{"compound": "beta-silicon nitride", "space_group": "No. 176", "system": "Ag_i defect, spin-polarized, total moment 0 μB at charge state +1 and 1 μB at charge state 0", "method": "HSE06", "remark": "such values missed their lab check", "photoluminescence linewidth at 0 K for recombination of a valence-band hole with the defect in charge state 0 [eV]": 0.61}
{"compound": "α-aluminum oxide", "system": "Va_Al defect, charge -2, spin 1/2, about C1 symmetry, nucleus: O with 4 Al at 1.86 to 2.04 Å, 2.5 Å from the atom with the most spin", "method": "HSE06", "remark": "the sign means little, as η is near 1", "nuclear quadrupole coupling constant of ¹⁷O [MHz]": -0.97, "EFG asymmetry parameter η": 0.94}
{"compound": "TiAl2", "space_group": "No. 65", "system": "0.2 at.% Al excess, a < b", "method": "RPBE + dilute-defect thermodynamics", "remark": "the same calculation in r2SCAN missed its lab check on diffusion in compounds; a lower path may exist", "effective activation energy for divacancy-mediated diffusion along the b axis at 300 °C (formation + migration) [eV]": 3.74, "effective Arrhenius activation energy at 300 °C for interstitial diffusion of Ti along [010], defect formation included [eV]": 6.71}
{"compound": "reaction Rh(MeCp)* → Rh* + (MeCp)* on Rh(111)", "method": "optB88-vdW//rev-vdW-DF2", "remark": "the same calculation in rev-vdW-DF2 missed its lab check; DFT didn't follow the whole path", "reaction barrier measured from the adsorbed reactant [eV]": 1.02}